First-principles data

Calculations on tricarbonyl(trimethylenemethane)ruthenium adsorbed on a full inhibitor layer of butyl(dimethylamino)dimethylsilane (bound by SiMe2(nBu)(NMe2) + H* → SiC6H15* + C2H7N; 0.7 per nm²) on methylated a-SiO2 (SiOCH model) with 2.8 Si-CH3 and 1.4 OH per nm² (in-plane cell area 1.45 nm², pressure of the gas 10 Pa) with transition-state theory on optB88-vdW//r2SCAN+rVV10 (remark: not checked against measurements; one patch of a glass that a learned potential made; the slab may have a lower form; with estimated vibrations) yield a log₁₀ of the equilibrium fractional surface coverage of the undissociated molecule at 250 °C, reactions excluded of -6.5.
Calculations on (1-ethyl-1,4-cyclohexadiene)(ethylbenzene)ruthenium adsorbed on a full inhibitor layer of acetic acid (bound by AcOH → C2H3O2* + ½ H2; 7.6 per nm²), less one molecule per cell, on bare Ru(0001) (1.57 nm² cell, gas at 10 Pa) with transition-state theory on optB88-vdW//r2SCAN+rVV10 (remark: not checked against measurements; with estimated vibrations) yield a log₁₀ of the equilibrium fractional surface coverage of the undissociated molecule at 250 °C, reactions excluded of -8.4.
Calculations on tetrakis(dimethylamido)hafnium adsorbed on a full inhibitor layer of benzotriazole (bound by benzotriazole + NH2* → C6H4N3* + NH3; 3.4 per nm²), less one molecule per cell, on non-crystalline Si3N4 with 4.3 surface NH2 and 4.3 surface NH per square nanometer (in-plane cell area 1.16 nm², pressure of the gas 10 Pa) with transition-state theory on r2SCAN+rVV10 (remark: not checked against measurements; one patch of a glass that a learned potential made; the slab has a lower form; with estimated vibrations) yield a log₁₀ of the equilibrium fractional surface coverage of the undissociated molecule at 250 °C, reactions excluded of -6.0.